Simulation summary

| Compound | Symmetry | Case | Theory | Remark | Result |
|---|---|---|---|---|---|
| BaFeRhAs2 | I-4m2 | (100) surface, 7.9 Å film | GGA-PBEsol | doubtful | density of states within about 0.2 eV of the Fermi level 0.539 states/eV per atom; spin polarisation near the Fermi level -7.25 %; largest spin moment on one atom 2.102 μB |
| SnGe₃(100) slab | P2/m | 13.6 Å slab, dangling bonds saturated with H | r²SCAN | doubtful: a label or description may not fit the structure that was computed | surface energy relative to the bulk and H2 molecules 0.275 J/m² |